[PBEsol] V₄N₂PAs [P-6m2, #187] (remark: without LO-TO splitting): maximum zone-center phonon frequency (no LO-TO splitting) = 592 1/cm
[TASK] HfZrCu₂ [P4mm, #99]: density of electronic states g(E) within roughly 0.2 eV on either side of the Fermi level = 0.507 states/eV per atom, mean Fermi velocity ⟨vF⟩ = 4.971 10⁵ m/s
[r2SCAN+rVV10] Pb3SnS4 [Amm2], +1.6% biaxial strain in the (001) plane (remark: without LO-TO splitting): maximum zone-center phonon frequency (no LO-TO splitting) = 267 1/cm
[HSE06] TiNb₂Al₂ [P4/mbm, #127]: cell volume per atom = 16.8 Å³ per atom